Computed values

[PET-OMat-S (machine-learned potential)] CuGaSnSe4 (space group I-4, No. 82): lowest optical phonon at the zone centre (negative if imaginary) = 63.95 cm⁻¹, mean lattice thermal conductivity at 300 K = 4.374 W/(m K), lattice thermal conductivity across the c axis at 300 K = 3.946 W/(m K), lattice thermal conductivity along the c axis at 300 K = 5.231 W/(m K), mean lattice thermal conductivity at 300 K with a single isotope of each element = 4.449 W/(m K)
[DFT-PBEsol] GaAlB2P4 (space group Pm, No. 6), under biaxial strain of -2.4% in the (100) plane: lowest optical phonon at the zone centre (negative if imaginary) = 68.15 cm⁻¹
[vdW-DF-cx] TiAuIn2 (space group P4/mmm): lowest optical phonon at the zone centre (negative if imaginary) = 60.74 cm⁻¹
[r²SCAN+D4] ordered In0.6Al0.4P (space group I-4m2, No. 119), under biaxial strain of +2% in the (001) plane: lowest optical phonon at the zone centre (negative if imaginary) = 60.30 cm⁻¹, mean electronic relative permittivity = 8.670, long-wavelength refractive index (mean over directions) = 2.945
[r²SCAN+D3(BJ)] GeSnS2Te2 (space group P3m1, No. 156): lowest optical phonon at the zone centre (negative if imaginary) = 21.16 cm⁻¹
[optB88-vdW] Sr2PtH4 (space group I4/mmm, No. 139), under biaxial strain of +1% in the (001) plane: lowest optical phonon at the zone centre (negative if imaginary) = 82.55 cm⁻¹
[r²SCAN+D3(BJ)] Cs2NaIrCl6 (space group Fm-3m), +1.6% uniaxial strain along [110]: lowest optical phonon at the zone centre (negative if imaginary) = 50.91 cm⁻¹, mean electronic relative permittivity = 3.112, long-wavelength refractive index (mean over directions) = 1.764
[PET-OMat-S (machine-learned potential)] Sr2Ru2NiIrAs4 (space group C222, No. 21): lowest optical phonon at the zone centre (negative if imaginary) = 13.41 cm⁻¹
[DFT (r2SCAN)] MgLaMn2Al (space group I-4m2, No. 119) (remark: doubtful: it relaxed to a cell whose proportions differ from the given one's by over 8%): lowest optical phonon at the zone centre (negative if imaginary) = 108.1 cm⁻¹
[PET-OMAD-S+D3(BJ) (machine-learned potential)] GaBP2 (space group P3m1, No. 156), under biaxial strain of -3% in the (0001) plane: lowest optical phonon at the zone centre (negative if imaginary) = 51.17 cm⁻¹
[DFT (r2SCAN)] K3Ag3P2 (space group R-3m, No. 166): lowest optical phonon at the zone centre (negative if imaginary) = 66.31 cm⁻¹, mean electronic relative permittivity = 6.823, long-wavelength refractive index (mean over directions) = 2.612
[DFT-PBEsol] Zn3Al5 (space group Cmmm, No. 65): lowest optical phonon at the zone centre (negative if imaginary) = 84.64 cm⁻¹, electron-phonon coupling constant λ = 0.502, electrons' mean free path at 300 K = 14.69 nm
[PET-OMAD-S (machine-learned potential)] Rb3AsSe4 (space group I-43m, No. 217): lowest optical phonon at the zone centre (negative if imaginary) = 40.10 cm⁻¹
[DFT-PBEsol] TlScCl2F4 (space group C2/m, No. 12): lowest optical phonon at the zone centre (negative if imaginary) = 59.03 cm⁻¹, mean electronic relative permittivity = 3.219, long-wavelength refractive index (mean over directions) = 1.794
[DFT-PBEsol] GaAl3P3As (space group Pmm2, No. 25): lowest optical phonon at the zone centre (negative if imaginary) = 82.55 cm⁻¹, mean electronic relative permittivity = 9.176, long-wavelength refractive index (mean over directions) = 3.029
[hybrid DFT (HSE06)] Ba2NiHg (space group R3m, No. 160): lowest optical phonon at the zone centre (negative if imaginary) = 43.19 cm⁻¹
[EAM (force field)] Pt3Au2 (space group P-3m1): lowest optical phonon at the zone centre (negative if imaginary) = 28.18 cm⁻¹
[SevenNet-0 (machine-learned potential)] CdAlSiN3 (space group P2_1, No. 4), biaxially strained by +3% in the (100) plane, cell otherwise fixed: lowest optical phonon at the zone centre (negative if imaginary) = 96.30 cm⁻¹
[r²SCAN+D3(BJ)] ordered In1.5Al0.5S3 (space group Cm, No. 8): lowest optical phonon at the zone centre (negative if imaginary) = -37.40 cm⁻¹
[PET-OMAD-S (machine-learned potential)] Ba4Zn2SbAsBi2 (space group Cm, No. 8): lowest optical phonon at the zone centre (negative if imaginary) = 36.74 cm⁻¹
[DFT-PBEsol] Hf2Mn3Fe (space group R-3m, No. 166): lowest optical phonon at the zone centre (negative if imaginary) = 139.8 cm⁻¹
[PET-OMAD-S (machine-learned potential)] Y2Sc2AlN5 (space group Immm): lowest optical phonon at the zone centre (negative if imaginary) = -254.3 cm⁻¹
[DFT (r2SCAN)] B2NP (space group I-42d, No. 122), +2% uniaxial deformation along [100]: lowest optical phonon at the zone centre (negative if imaginary) = 407.2 cm⁻¹, mean lattice thermal conductivity at 300 K = 161.2 W/(m K), lattice thermal conductivity across the c axis at 300 K = 165.3 W/(m K), lattice thermal conductivity along the c axis at 300 K = 153.0 W/(m K), mean lattice thermal conductivity at 300 K with a single isotope of each element = 173.2 W/(m K)
[DFT-PBEsol] Ir5ZnAl4 (space group P4/mmm): lowest optical phonon at the zone centre (negative if imaginary) = 64.73 cm⁻¹, resistivity from phonons at 300 K (in the basal plane) = 2.629 μΩ cm, resistivity from phonons at 300 K (along c) = 3.120 μΩ cm, electron-phonon coupling constant λ = 0.061, electrons' mean free path at 300 K = 84.41 nm
[PET-OMat-S (machine-learned potential)] BaFe2PAs (space group I4mm, No. 107), -0.75% uniaxial deformation along [100]: lowest optical phonon at the zone centre (negative if imaginary) = 89.16 cm⁻¹
[DFT-PBEsol] LaFe2Al (space group R-3m, No. 166): lowest optical phonon at the zone centre (negative if imaginary) = 95.56 cm⁻¹
[DFT (LDA)] Nb2PtPd (space group P4/mmm, No. 123): lowest optical phonon at the zone centre (negative if imaginary) = 110.1 cm⁻¹
[PET-OMat-S (machine-learned potential)] Ti2InC (space group P63/mmc), -0.75% uniaxial strain along [0001]: lowest optical phonon at the zone centre (negative if imaginary) = 64.45 cm⁻¹
[DFT-PBEsol] TaMn4Ru (space group F-43m, No. 216), biaxially strained by +2% in the (111) plane, cell otherwise fixed: lowest optical phonon at the zone centre (negative if imaginary) = 88.29 cm⁻¹
[MACE-MPA-0 (machine-learned potential)] Rb2BaPtO4 (space group I-4m2, No. 119): lowest optical phonon at the zone centre (negative if imaginary) = -34.66 cm⁻¹
[PET-MAD-S 1.6 (machine-learned potential)] Mg4CdZnS6 (space group P2/m, No. 10): lowest optical phonon at the zone centre (negative if imaginary) = 70.79 cm⁻¹, mean lattice thermal conductivity at 300 K = 1.498 W/(m K), mean lattice thermal conductivity at 300 K with a single isotope of each element = 1.505 W/(m K)
[DFT (r2SCAN)] MgAgAl4 (space group C2/m, No. 12), biaxially strained by +2.4% in the (001) plane, cell otherwise fixed: lowest optical phonon at the zone centre (negative if imaginary) = 69.82 cm⁻¹